| Crystal | Symmetry | System | Functional | Result |
|---|---|---|---|---|
| Hf$_3$CN$_2$ | P$\bar{3}$m1, #164 | - | DFT (PBEsol) | density of states within about 0.2 eV of the Fermi level 0.264 states/eV per atom |
| rock-salt silver monochloride(001) surface | Fm$\bar{3}$m, #225 | 5.4 Å film | DFT (PBEsol) | surface energy 0.18 J/m2 |